Computed values

* amorphous form of InGaZnO4, Ga atom (bonded to 5 O; 2.99 Å from the defect) at an O vacancy holding two H (charge 0; as two H on metals; the missing O was bonded to 2 In, 1 Ga and 1 Zn; nearest metals Ga at 2.1 Å, In at 2.2 Å, Zn at 2.3 Å, In at 2.5 Å and Zn at 3.2 Å): DFT-r2SCAN (remark: such values missed their lab check; a learned potential made the glass) nuclear quadrupole coupling constant C_Q of ⁷¹Ga -17.2 MHz, asymmetry ηQ of the quadrupole coupling tensor 0.22